According to DFT-LDA, the (0001) face of Pt2In3 in P-3m1, no. 164 (film 11.1 angstroms in thickness) has a DOS near EF (about ±0.2 eV) of 0.351 states/eV per atom.